Computed values

With DFT (r2SCAN), we obtain for Ta4Ag3LiO12 [R3c] a density of 8.66 g/cm³, an energy above competing phases of 19 meV/atom and a cohesive energy of 6.20 eV/atom.

With r²SCAN+U, we obtain for nickel chromite [P43212] a density of 5.23 g/cm³ and an energy above competing phases of 19 meV/atom. In experiments on NiCr2O4 (spinel, Fd-3m), the density is 5.27 g/cm³.

With DFT (r2SCAN), we obtain for Zr5Hg2Pb2C2N2 [P-3m1] a density of 9.58 g/cm³, a cohesive energy of 5.60 eV/atom and a states at Fermi level of 0.32 per eV per atom.

With DFT (r2SCAN), we obtain for Ge7Si3O20 [Cmmm] a density of 5.72 g/cm³, an energy above competing phases of 57 meV/atom and a cohesive energy of 5.39 eV/atom.

Calculations on HgAg2Cl4 [Fd-3m] with r²SCAN+rVV10 yield a density of 5.36 g/cm³, an energy above competing phases of 31 meV/atom and a cohesive energy of 2.48 eV/atom.

Calculations on TaSeS2 [P21/m] with r²SCAN+D4 yield a density of 6.97 g/cm³, an energy above competing phases of 108 meV/atom and a states at Fermi level of 0.19 per eV per atom.

With DFT (r2SCAN), we obtain for TlPdSe2 [Cmcm] a density of 7.42 g/cm³, a cohesive energy of 3.13 eV/atom and a states at Fermi level of 0.239 per eV per atom.

With DFT (r2SCAN), we obtain for Bi2TlNi [Pnma] a density of 10.26 g/cm³, an energy above competing phases of -7 meV/atom, a cohesive energy of 2.84 eV/atom and a states at Fermi level of 0.35 per eV per atom.

With DFT (r2SCAN), we obtain for KLiS4 [C2/c] a density of 1.90 g/cm³, an energy above competing phases of 68 meV/atom and a cohesive energy of 3.10 eV/atom.

With DFT (r2SCAN), we obtain for AlNbCo2 [I4/mmm] a density of 7.53 g/cm³, an energy above competing phases of 60 meV/atom, a cohesive energy of 5.27 eV/atom and a states at Fermi level of 0.34 per eV per atom.

Calculations on Au2SrSiS4 [I222] with DFT (r2SCAN) yield a density of 5.55 g/cm³, an energy above competing phases of 49 meV/atom and a cohesive energy of 4.07 eV/atom.

With DFT (r2SCAN), we obtain for MgNi8Pt19Ag6Au2 [P-3m1] a density of 16.25 g/cm³, an energy above competing phases of 26 meV/atom, a cohesive energy of 4.89 eV/atom and a states at Fermi level of 0.58 per eV per atom.

With DFT (r2SCAN), we obtain for InScO3 [R-3] a density of 5.65 g/cm³, an energy above competing phases of 37 meV/atom and a cohesive energy of 5.79 eV/atom.

Calculations on LaBi2Cu3O3S3 [Pmmn] with DFT (r2SCAN) yield a density of 7.53 g/cm³, an energy above competing phases of -9 meV/atom and a cohesive energy of 4.40 eV/atom.

With DFT (r2SCAN), we obtain for MgCa3Li6P2N8 [P1] a density of 2.76 g/cm³, an energy above competing phases of -3 meV/atom and a cohesive energy of 4.16 eV/atom.

Calculations on Ta3Ca2KO10 [P21/c] with DFT (r2SCAN) yield a density of 6.19 g/cm³, an energy above competing phases of 26 meV/atom and a cohesive energy of 6.76 eV/atom.

Calculations on ZnCd2TeSe2 [P3m1] with r²SCAN+rVV10 yield a density of 5.63 g/cm³, an energy above competing phases of 21 meV/atom and a cohesive energy of 2.71 eV/atom.

With DFT (r2SCAN), we obtain for Sc2SiAs [Cmcm] a density of 4.12 g/cm³, an energy above competing phases of 31 meV/atom, a cohesive energy of 5.10 eV/atom and a states at Fermi level of 0.30 per eV per atom.

Calculations on NaCr2Te4 [R-3m] with r²SCAN+rVV10 yield a density of 5.84 g/cm³, an energy above competing phases of 22 meV/atom, a cohesive energy of 3.24 eV/atom and a states at Fermi level of 0.29 per eV per atom.

Calculations on Ca2SiS4 [P21] with DFT (r2SCAN) yield a density of 2.50 g/cm³, an energy above competing phases of 39 meV/atom and a cohesive energy of 4.68 eV/atom.

With DFT (r2SCAN), we obtain for Cu3La2Ba10O6N6 [Immm] a density of 6.02 g/cm³, an energy above competing phases of 78 meV/atom, a cohesive energy of 4.76 eV/atom and a states at Fermi level of 0.28 per eV per atom.

With DFT (r2SCAN), we obtain for Cr4UC4 [I4/m] a density of 8.39 g/cm³, an energy above competing phases of -40 meV/atom, a cohesive energy of 5.68 eV/atom and a states at Fermi level of 0.37 per eV per atom.

With r²SCAN+rVV10, we obtain for Y2Zr2O6ClF [R3m] a density of 5.27 g/cm³ and a cohesive energy of 7.11 eV/atom.

With r²SCAN+rVV10, we obtain for PbIn2P2 [P63/mmc] a density of 6.47 g/cm³, an energy above competing phases of 117 meV/atom, a cohesive energy of 3.26 eV/atom and a states at Fermi level of 0.07 per eV per atom.

With DFT (r2SCAN), we obtain for VZr2YO8 [P2/c] a density of 5.34 g/cm³, an energy above competing phases of 51 meV/atom and a cohesive energy of 7.04 eV/atom.

With DFT (r2SCAN), we obtain for H3P5O9 [P-1] a density of 1.81 g/cm³ and a cohesive energy of 4.54 eV/atom.

With DFT (r2SCAN), we obtain for CrAlZnSe4 [Imma] a density of 5.19 g/cm³, an energy above competing phases of 16 meV/atom and a cohesive energy of 3.58 eV/atom.

Calculations on GaBe2CuTe4 [Pmn21] with r²SCAN+rVV10 yield a density of 5.59 g/cm³, an energy above competing phases of 21 meV/atom and a cohesive energy of 3.49 eV/atom.

Calculations on Zr6In2C3Se6 [P63/m] with DFT (r2SCAN) yield a density of 6.10 g/cm³, an energy above competing phases of 72 meV/atom, a cohesive energy of 5.67 eV/atom and a states at Fermi level of 0.20 per eV per atom.

Calculations on magnesium bromide [P42/nmc] with r²SCAN+rVV10 yield a density of 3.30 g/cm³ and a cohesive energy of 3.19 eV/atom. Experimentally, MgBr2 (P-3m1) has a cohesive energy of 3.12 eV per atom (heats of formation). Experimentally, MgBr2 (trigonal, P-3m1) has a density of 3.72 g/cm³.

With r²SCAN+rVV10, we obtain for BiSn2In [I-42d] a density of 6.30 g/cm³, an energy above competing phases of 99 meV/atom, a cohesive energy of 2.92 eV/atom and a states at Fermi level of 0.11 per eV per atom.

With DFT (r2SCAN), we obtain for Nb2AgO6 [I222] a density of 5.64 g/cm³, an energy above competing phases of 43 meV/atom and a cohesive energy of 5.89 eV/atom.